Simulation summary

PBE+D3 run on Si2N2H3Cl13 (P1) finished: net moment = 0.00 μB per atom
DFT (PBE) run on HfTiNb2Ru4 (P4/mmm) finished: net moment = 0.00 μB per atom